Calculated properties

When substitutional Al on Si sites at the (101) twin boundary of C54-TiSi2 (lowest-energy site, 1 solute per 0.80 nm², a < b < c setting) is calculated with r2SCAN meta-GGA, the nearest Si neighbor distance of the Al solute is 2.57 angstrom, the nearest Ti neighbor distance of the Al solute is 2.62 angstrom, the QTAIM charge of the Al solute is 1.09 e and the V_Voronoi of the Al solute is 14.0 Å3.